{"formula": "amorphous Si3N4 surface with 4.3 NH2 and 4.3 NH groups per nm²", "case": "N atom (in a molecule with no bond to the surface; bonded to 2 C and Si; accepting an H bond from N) of intact adsorbed SiMe3(NMe2), coverage = 0.86/nm2", "xc": "r2SCAN ΔSCF on r2SCAN+rVV10 geometries", "remark": "its lab check passed, but had no case like this; one small patch, and a learned potential made the glass; the surface is metastable, as it has a lower form", "N 1s core-level binding energy (CLBE, from the surface's pre-adsorption vacuum level, aligned to one measured peak) [eV]": 403.18, "N 1s core-level shift with respect to the substrate line [eV]": 2.16, "initial-state N 1s chemical shift referenced to the substrate signal [eV]": 1.47, "screening component of the substrate-referenced nitrogen 1s binding-energy shift [eV]": 0.69}
{"formula": "O-terminated TiN(111) (1 ML of O on the sites of the next N layer, with H on one third of the O atoms)", "case": "N atom (in C12H35HfN4; bonded to 2 C and Hf) of reacted Hf(NEtMe)4 (turned into C12H35HfN4 (with H3 from the slab, on O)), coverage = 0.62/nm2", "xc": "PBEsol ΔSCF on r2SCAN+rVV10 geometries", "remark": "its lab check passed, but had no case like this; an idealized termination; other products may be lower; the hole is probably overscreened in this small cell; a charge-transfer final state, so the main line may lie higher", "N 1s binding energy (referenced to the Fermi level, calibrated to one measured line) [eV]": 399.58, "N 1s core-level shift with respect to the substrate line [eV]": 2.15}
{"formula": "F-terminated m-HfO2(-111) (18.3 F nm⁻²)", "case": "N atom (bonded to 2 C and Ta, and to Hf of the surface; N-C 1.48 to 1.49 Å, N-Ta 2.26 Å, N-surface Hf 2.28 Å) of intact adsorbed Ta(NMe2)5, coverage = 0.76/nm2", "xc": "HSE06 ΔSCF on r2SCAN+rVV10 geometries", "remark": "its lab check passed, but had no case like this; the surface is metastable, as it has a lower form; a bond of the surface opens", "N 1s core-level binding energy (CLBE, from the surface's pre-adsorption vacuum level, aligned to one measured peak) [eV]": 405.68}
{"formula": "bare Cu(100) slab", "case": "N atom (bonded to 2 H and C, and to Cu of the surface) of intact adsorbed aniline, coverage = 0.99/nm2", "xc": "PBEsol ΔSCF on r2SCAN+rVV10 geometries", "remark": "its lab check passed, but had no case like this", "N 1s binding energy (referenced to the Fermi level, calibrated to one measured line) [eV]": 400.50}